MACE-MPA-0 (machine-learned potential) run on Cr3V in Immm finished: bulk modulus = 233 GPa
HSE run on CrGe2 in I4/mmm finished: bulk modulus = 170 GPa
optB88-vdW run on AgAsBa in P-6m2 finished: bulk modulus = 52 GPa
PET-MAD-S 1.6+D3(BJ) (machine-learned potential) run on BaRaSe2 in P4/mmm, 1/1 SL finished: bulk modulus = 37 GPa
PET-OMat-S (machine-learned potential) run on Zn3GaAl in P63mc finished: bulk modulus = 62 GPa
GGA-PBEsol run on BrIK4O in I4mm finished: bulk modulus = 16 GPa
MACE-MPA-0 (machine-learned potential) run on AgLaMgSi2 in I-4m2 finished: bulk modulus = 78 GPa
MACE-MPA-0 (machine-learned potential) run on As2B7N5 in I-4m2 (remark: doubtful: it relaxed to a cell whose proportions differ from the given one's by over 8%) finished: bulk modulus = 279 GPa
PET-OMat-S (machine-learned potential) run on Cu2MgSSe3Sn in Cm finished: bulk modulus = 55 GPa
HSE run on MgPt2Al in I4/mmm finished: bulk modulus = 172 GPa
r²SCAN run on ordered GaAs0.25Sb0.75 in P-4m2 finished: bulk modulus = 58 GPa
Stillinger-Weber (force field) run on Cd6S3Se2Te in P-4m2 finished: bulk modulus = 55 GPa
GGA-PBEsol run on NbVB8 in C2/m (remark: doubtful: it relaxed to a cell whose proportions differ from the given one's by over 8%) finished: bulk modulus = 258 GPa
HISS run on C4TaV3 in Pm-3m finished: bulk modulus = 359 GPa
MACE-MPA-0+D3(BJ) (machine-learned potential) run on Cl6CsGaSn in P312 finished: bulk modulus = 16 GPa
GGA-PBEsol run on BrCl5GeTl2 in I4mm finished: bulk modulus = 18 GPa